Calculated properties

With DD-PBE0 on HSE06 geometries, we obtain for an interstitial gold atom (Au_i) in monoclinic hafnia (space group P21/c, monoclinic) (charge 0, spin 1/2, about C1 symmetry, nucleus: O with 3 Hf at 2.08 to 2.12 Å, 2.65 Å from the atom with the most spin) (remark: this charge is never the stable one) an isotropic ¹⁷O hyperfine coupling a of -17.3 MHz, an axial ¹⁷O hyperfine coupling b (A∥ = a + 2b) of -4.56 MHz, a quadrupole coupling eQVzz/h of ¹⁷O of 1.22 MHz and a net spin on the atom (in its Voronoi cell) of 0.035 electrons.
With DFT-HSE06, we obtain for the oxygen–zirconium complex (O_i–Zr_Si) in alpha-quartz silica (charge +2, spin 1, about C1 symmetry, nucleus: O with 2 Si at 1.61 to 1.62 Å, 2.57 Å from the atom with the most spin) an isotropic ¹⁷O hyperfine coupling a of -1.39 MHz, an axial ¹⁷O hyperfine coupling b (A∥ = a + 2b) of -1.39 MHz, a quadrupole coupling eQVzz/h of ¹⁷O of -5.43 MHz, a field-gradient asymmetry η of 0.12, a net spin on the atom (in its Voronoi cell) of 0.011 electrons and a net p spin on the atom (in its PAW sphere) of 0.010 electrons.
Calculations on B on Si's site next to a vacancy of O in Si2N2O (space group Cmc21) (charge 0, spin 1/2, about C1 symmetry, nucleus: O with 2 Si at 1.62 Å, 4.21 Å from the atom with the most spin) with DFT-HSE06 yield an isotropic ¹⁷O hyperfine coupling a of -3.28 MHz, an axial ¹⁷O hyperfine coupling b (A∥ = a + 2b) of -0.73 MHz, a quadrupole coupling eQVzz/h of ¹⁷O of -5.36 MHz, a field-gradient asymmetry η of 0.06, a net spin on the atom (in its Voronoi cell) of 0.005 electrons and a net p spin on the atom (in its PAW sphere) of 0.003 electrons.
Calculations on the zinc–nitrogen complex (Zn_i–N_O) in zinc oxide (ZnO) (charge +2, spin 1/2, about C1 symmetry, nucleus: O with 4 Zn at 1.94 to 1.99 Å, 3.18 Å from the atom with the most spin) with DFT-HSE06 yield an isotropic ¹⁷O hyperfine coupling a of -10.3 MHz, an axial ¹⁷O hyperfine coupling b (A∥ = a + 2b) of -8.09 MHz, a quadrupole coupling eQVzz/h of ¹⁷O of -0.79 MHz, a field-gradient asymmetry η of 0.65, a net spin on the atom (in its Voronoi cell) of 0.046 electrons and a net s spin on the atom (in its PAW sphere) of 0.002 electrons.
With PBEsol on HSE06 geometries, we obtain for substitutional carbon on the oxygen site (C_O) in rutile tin dioxide (space group P42/mnm, tetragonal) (charge -1, spin 1/2, about C2v symmetry, nucleus: O with 3 Sn at 1.99 to 2.12 Å, 2.72 Å from the atom with the most spin) an isotropic ¹⁷O hyperfine coupling a of 6.91 MHz, an axial ¹⁷O hyperfine coupling b (A∥ = a + 2b) of -1.89 MHz, a quadrupole coupling eQVzz/h of ¹⁷O of 5.67 MHz and a net spin on the atom (in its Voronoi cell) of 0.006 electrons.
With DFT-HSE06, we obtain for the hydrogen–fluorine complex (H_i–F_O) in alpha-aluminum oxide (charge +1, spin 1/2, about C1 symmetry, nucleus: O with 4 Al at 1.86 to 1.99 Å and 1 H at 1.99 Å, 1.99 Å from the atom with the most spin) (remark: this charge is never the stable one) an isotropic ¹⁷O hyperfine coupling a of -52.5 MHz, an axial ¹⁷O hyperfine coupling b (A∥ = a + 2b) of -12.7 MHz, a quadrupole coupling eQVzz/h of ¹⁷O of 2.36 MHz, a field-gradient asymmetry η of 0.56, a net spin on the atom (in its Voronoi cell) of 0.070 electrons and a net s spin on the atom (in its PAW sphere) of 0.006 electrons.
With DD-PBE0 on HSE06 geometries, we obtain for a magnesium divacancy (V_Mg–V_Mg) in magnesium oxide (MgO) (charge -2, spin 1, about D2h symmetry, nucleus: O with 6 Mg at 2.09 to 2.16 Å, 2.68 Å from the atom with the most spin, mean of 2 alike) an isotropic ¹⁷O hyperfine coupling a of -9.97 MHz, an axial ¹⁷O hyperfine coupling b (A∥ = a + 2b) of -7.50 MHz, a quadrupole coupling eQVzz/h of ¹⁷O of -1.61 MHz and a net spin on the atom (in its Voronoi cell) of 0.085 electrons.
Calculations on the oxygen–oxygen complex (O_i–O_N) in beta-silicon nitride (space group P63/m, hexagonal) (charge 0, spin 1/2, on the N site with 3 Si at a mean 1.73 Å, about Cs symmetry, nucleus: O with 1 Si at 1.64 Å, part of the defect and with the most spin) with r²SCAN on HSE06 geometries (remark: in a test radical the isotropic part was over 25% off the all-electron value) yield an isotropic ¹⁷O hyperfine coupling a of -83.8 MHz and an axial ¹⁷O hyperfine coupling b (A∥ = a + 2b) of -101 MHz.
Calculations on an interstitial hydrogen atom (H_i) in m-zirconium dioxide (charge 0, spin 1/2, about C1 symmetry, nucleus: O with 4 Zr at 2.15 to 2.26 Å, 3.88 Å from the atom with the most spin) with r²SCAN on HSE06 geometries (remark: this charge is never the stable one; in a test radical the isotropic part was over 25% off the all-electron value) yield an isotropic ¹⁷O hyperfine coupling a of -2.82 MHz and an axial ¹⁷O hyperfine coupling b (A∥ = a + 2b) of -2.83 MHz.
With DFT-HSE06, we obtain for substitutional phosphorus on the oxygen site (P_O) in beta-gallium(III) oxide (space group C2/m, monoclinic) (charge +2, spin 1/2, on the O site with 3 Ga at a mean 1.91 Å, about C1 symmetry, nucleus: O with 4 Ga at 1.89 to 2.14 Å, 3.03 Å from the atom with the most spin) (remark: this charge is never the stable one) an isotropic ¹⁷O hyperfine coupling a of -19.1 MHz, an axial ¹⁷O hyperfine coupling b (A∥ = a + 2b) of -6.77 MHz, a quadrupole coupling eQVzz/h of ¹⁷O of -2.60 MHz, a field-gradient asymmetry η of 0.37, a net spin on the atom (in its Voronoi cell) of 0.044 electrons and a net s spin on the atom (in its PAW sphere) of 0.002 electrons.
With DFT-HSE06, we obtain for the vacancy–oxygen complex (V_C–O_C) in 4H-silicon carbide (space group P63mc, hexagonal) (4H polytype, charge -1, spin 1/2, on the hexagonal site of C and the quasi-cubic site of C, about Cs symmetry, nucleus: O with 3 Si at 1.81 to 1.85 Å, part of the defect, 2.83 Å from the atom with the most spin) an isotropic ¹⁷O hyperfine coupling a of -72.9 MHz, an axial ¹⁷O hyperfine coupling b (A∥ = a + 2b) of -1.49 MHz, a quadrupole coupling eQVzz/h of ¹⁷O of 6.76 MHz, a field-gradient asymmetry η of 0.06, a net spin on the atom (in its Voronoi cell) of 0.031 electrons and a net s spin on the atom (in its PAW sphere) of 0.007 electrons.
With DD-PBE0 on HSE06 geometries, we obtain for substitutional fluorine on the oxygen site (F_O) in cubic yttria (charge 0, spin 1/2, about C1 symmetry, nucleus: O with 4 Y at 2.21 to 2.29 Å, 2.21 Å from the atom with the most spin) (remark: this charge is never the stable one) an isotropic ¹⁷O hyperfine coupling a of -13.2 MHz, an axial ¹⁷O hyperfine coupling b (A∥ = a + 2b) of -3.64 MHz, a quadrupole coupling eQVzz/h of ¹⁷O of 0.79 MHz and a net spin on the atom (in its Voronoi cell) of 0.060 electrons.
Calculations on substitutional aluminum on the hafnium site (Al_Hf) in HZO (HfZrO4) (space group Pc, monoclinic) (polar orthorhombic phase, Hf and Zr in alternate (001) planes, charge +1, spin 1, about C1 symmetry, nucleus: O with 1 Al at 1.88 Å and 2 Zr at 2.06 to 2.22 Å, 2.61 Å from the atom with the most spin) with PBEsol on HSE06 geometries (remark: a lower, rearranged state exists) yield an isotropic ¹⁷O hyperfine coupling a of -3.70 MHz, an axial ¹⁷O hyperfine coupling b (A∥ = a + 2b) of -7.44 MHz and a net spin on the atom (in its Voronoi cell) of 0.103 electrons.
With DD-PBE0 on HSE06 geometries, we obtain for substitutional aluminum on the titanium site (Al_Ti) in antiferrodistortive STO (charge 0, spin 1/2, about C1 symmetry, nucleus: O with 2 Ti at 1.91 to 2.04 Å and 2 Sr at 2.65 to 2.73 Å, 2.72 Å from the atom with the most spin) (remark: this charge is never the stable one; some of the distortion may be the host's own) an isotropic ¹⁷O hyperfine coupling a of -6.86 MHz, an axial ¹⁷O hyperfine coupling b (A∥ = a + 2b) of -10.6 MHz, a quadrupole coupling eQVzz/h of ¹⁷O of -1.45 MHz and a net spin on the atom (in its Voronoi cell) of 0.063 electrons.
Calculations on the zinc–zinc complex (Zn_Ga–Zn_Ga) in IGZO (InGaZnO4) (space group P2/m, monoclinic) (Ga and Zn ordered in rows, charge 0, spin 1, about C2h symmetry, nucleus: O with 3 Zn at 2.01 to 2.04 Å, with the most spin, mean of 2 alike) with DFT-HSE06 yield an isotropic ¹⁷O hyperfine coupling a of -26.8 MHz, an axial ¹⁷O hyperfine coupling b (A∥ = a + 2b) of -59.9 MHz, a quadrupole coupling eQVzz/h of ¹⁷O of -13.2 MHz, a field-gradient asymmetry η of 0.12, a net spin on the atom (in its Voronoi cell) of 0.822 electrons and a net s spin on the atom (in its PAW sphere) of 0.013 electrons.